DFT results

Crystal & Symmetry & System & Theory & Remark & e²Qq/h of ¹¹⁵In [MHz] & Atomic spin population (Voronoi partitioning) [electrons] \\
\hline
bixbyite indium sesquioxide & Ia-3, #206 & (Al$_{\mathrm{In}}$ + Mg$_{\mathrm{In}}$) complex, charge 0, spin 1/2, on the In site with 6 O at a mean 2.18 Å and the In site with 6 O at a mean 2.19 Å, about C1 symmetry, nucleus: In with 6 O at 2.10 to 2.28 Å, 4.67 Å from the atom with the most spin & DD-PBE0 on HSE06 geometries & a lower, rearranged state exists & -179 & 0.001 \\